DFT results

[r²SCAN+SOC] Pd2AgCu3 (P4/mmm): cell volume per atom = 13.6 Å³/atom
[r²SCAN+D3(BJ)-ATM] TaTe4 (P4/mcc, No. 124), +1.12% shear strain between [110] and [001]: E_strain = 0.132 meV atom⁻¹, shear component of the stress tensor = 0.142 GPa
[r²SCAN] GaInAsN (P3m1, No. 156): formation enthalpy = -0.01 eV per atom
[SevenNet-0 (machine-learned potential)] Cs2Li2SeTe (P4mm, No. 99) (remark: without LO-TO splitting): highest Γ-point phonon frequency = 266 cm-1
[SCAN] HfNbO4 (I-4m2, No. 119), at 16 GPa: cell volume per atom = 12.1 Å³/atom
[r²SCAN] chalcopyrite CdSiAs2, +2% biaxial strain in the (100) plane, other dimensions held: lowest q = 0 optical phonon frequency ν_opt (minus sign if imaginary) = 53.76 cm-1
[r²SCAN+SOC] In4AlN2As3 (R3m, No. 160) (remark: doubtful: it includes the strain energy of another functional's geometry): formation enthalpy = -0.06 eV per atom
[GGA-PBEsol] ordered CdSe0.8Te0.2 (I4/mmm, No. 139): bulk modulus K = 67 GPa